1. bare TiN(100), full inhibitor layer of iodoethane (bound by EtI → C2H5* + I*), 1.78 nm² cell, 1.7 molecules per nm²: r²SCAN+rVV10 (remark: its electronic state is in doubt) vacuum level relative to the Fermi level, E_vac − EF 4.82 eV
2. bare cubic TaN(100), distorted, inhibitor layer of aniline (bound by aniline → C6H6N* + ½ H2), 1.54 nm² cell, 0.6 molecules per nm²: r²SCAN+rVV10 (remark: its electronic state is in doubt) vacuum level relative to the Fermi level, E_vac − EF 3.11 eV
3. Ru(0001), with a quarter layer of O in hcp hollows (2×2), full inhibitor layer of butanethiol (bound by BuSH → C4H9S* + ½ H2), 1.76 nm² cell, 5.7 molecules per nm²: r²SCAN+rVV10 vacuum level relative to the Fermi level, E_vac − EF 3.22 eV
4. clean W(110), full inhibitor layer of (tert-butyl)(dimethylamino)dimethylsilane (bound by SiMe2(tBu)(NMe2) → SiC8H20N* + ½ H2), 2.0 molecules per nm² in a 1.48 nm² surface cell: r²SCAN+rVV10 (remark: its electronic state is in doubt) vacuum level relative to the Fermi level, E_vac − EF 3.08 eV
5. clean Co(0001), full inhibitor layer of trimethoxy(propyl)silane (bound by Si(nPr)(OMe)3 → SiC6H15O3* + ½ H2), 1.4 molecules per nm² in a 1.47 nm² surface cell: r²SCAN+rVV10 (remark: a molecule has in effect broken) vacuum level relative to the Fermi level, E_vac − EF 3.23 eV